Calculated properties

PBEsol on HSE06 geometries predicts that the Y–Si complex (Y_{La}–Si_{La}) in hexagonal La2O3 (charge 0, spin 1/2, about Cs symmetry, nucleus: La with 7 O at 2.39 to 2.88 Å, 3.69 Å from the atom with the most spin, mean of 2 alike) (remark: this charge is never the stable one; the isotropic part lacks core polarization) has a ¹³⁹La Fermi contact hyperfine coupling of 30.5 MHz and an anisotropic ¹³⁹La hyperfine coupling constant b (A∥ = a + 2b) of 9.43 MHz.